Calculated properties

Task: estimate the PBEsol result for CoPt [Pmma].
Answer: softest optical mode frequency at q = 0 (negative if unstable) 73.35 1/cm

Task: estimate the PBEsol result for tetragonal HfTiGe [I4/mmm, #139].
Answer: bulk modulus B 141 GPa

Q: What does optB88-vdW give for tetragonal Ni5Ag [P4/mmm, #123] (using the Ni5Cu cell parameters)?
A: The N(E) within ~0.2 eV of EF is 1.394 states/eV per atom, the degree of spin polarisation around EF is -73.25 % and the largest on-site spin moment is 0.621 μ_B.

Task: estimate the LDA result for tetragonal Cs2GeClBr5 [I4mm, #107].
Answer: E_f -1.50 eV atom⁻¹

Task: estimate the PBEsol result for trigonal NbV3CN3 [P3m1, #156] (using the NbW3CN3 cell parameters).
Answer: ρab (phonon-limited, 300 K) 32.95 μΩ cm, phonon-limited resistivity along the c axis at room temperature 274.9 μΩ cm, electron-phonon coupling parameter 0.321 and electron mean free path at room temperature 3.912 nm

Q: What does r²SCAN+D3(BJ) give for tetragonal Ag2InBS4 [I-4, #82] (biaxial ε∥ = +3%, (001) plane) (remark: without LO-TO splitting)?
A: The top zone-centre optical mode is 602 1/cm.

Task: estimate the PBEsol result for monoclinic Ba2Er2O5 [C2/m, #12] (biaxial ε∥ = +2.25%, (010) plane).
Answer: largest on-site spin moment 2.861 μ_B, E_strain 5.700 meV/atom and avg. in-plane stress (+ = tension) 2.379 GPa

Task: estimate the vdW-DF2 result for tetragonal Ca3In2O6 [I4/mmm, #139].
Answer: hole effective mass (harmonic mean over directions) 1.030 mₑ